DFT results

compound & space group & system & functional & remark & result \\
\hline
YMnNiGe$_{2}$ & I$\bar{4}$m2 & - & PBEsol+DMFT & - & calculated VBM–CBM gap 0.00 eV \\
CsCl-type VRu & - & substitutional Al impurity at the vanadium site, 1 in 16 & DFT (r2SCAN) & doubtful & near-Fermi-level density of states (DOS, window half-width ≈ 0.4 eV) 1.339 states/eV per atom \\
Y$_{2}$Pd$_{4}$Sn & R$\bar{3}$m & (10$\bar{1}$1) facet, 11.6 Å film & DFT (r2SCAN) & - & near-Fermi-level density of states (DOS, window half-width ≈ 0.2 eV) 0.504 states/eV per atom \\
LaPtGaN & P4/nmm & neutral antisite Ga on the Pt sublattice, 32-atom cell, from the pure elements & OFR2 & doubtful: it includes the strain energy of another functional's geometry & formation energy E$_{f}$ 1.09 eV \\
CrNi$_{2}$ & I4/mmm & (001) facet, 21.3 Å film & r²SCAN+rVV10 & - & near-Fermi-level density of states (DOS, window half-width ≈ 0.2 eV) 1.169 states/eV per atom \\
Pd5Ag2Te & I4mm & Br substituting for Te, 1 in 4 & DFT-PBEsol & - & near-Fermi-level density of states (DOS, window half-width ≈ 0.4 eV) 0.525 states/eV per atom \\
Ti$_{5}$CrRh$_{4}$ & P4/mmm & - & PBEsol+DMFT & - & largest persistent d-electron local moment in the paramagnet 0.292 μB; largest instantaneous d-shell magnetic moment 1.955 μB; quasiparticle mass enhancement 1.206 \\
TiTa$_{5}$C$_{3}$ & R3 & neutral Ti vacancy, 36-atom cell, from the pure elements & hybrid DFT (HSE06) & doubtful: it includes the strain energy of another functional's geometry & formation energy E$_{f}$ 6.21 eV \\